Calculated properties

compound & symmetry & theory & result \\
\hline
Cs₆O₄N₁₀ & R-3c & HSE06 hybrid DFT & theoretical smallest valence-to-conduction band separation at the same k-point 2.54 eV; theoretical E_gap with SO coupling 2.54 eV \\
SnGe₃Te₄ & R3m & HSE06 hybrid DFT & theoretical smallest valence-to-conduction band separation at the same k-point 0.22 eV \\